Calculated properties

GaAl3In2Sb2As4 (C2)
functional: PBEsol
formation energy: -0.22 eV per atom

ordered Hf0.25Zr0.25Ti0.5W2 (P3m1)
functional: PBE
formation energy: -0.03 eV per atom

Ti4AuAgY2O12 (Pm)
functional: MACE-MPA-0 (machine-learned potential)
formation energy: -2.78 eV per atom

Zn2SrSi2 (Imm2)
functional: PBEsol
formation energy: -0.28 eV per atom

AlBAs2 (C2/m)
functional: LDA
remark: doubtful: it includes the strain energy of another functional's geometry
formation energy: 0.03 eV per atom

ordered Zn0.75Cd0.25SeO3 (P-1)
functional: LDA
formation energy: -1.30 eV per atom

PdNb2S6 (C2/m), sheet, 1 layer
functional: MACE-MPA-0 (machine-learned potential)
remark: doubtful: it includes the strain energy of another functional's geometry
formation energy: -0.80 eV per atom

SnGe2Si9 (P31m)
functional: MACE-MPA-0 (machine-learned potential)
formation energy: 0.04 eV per atom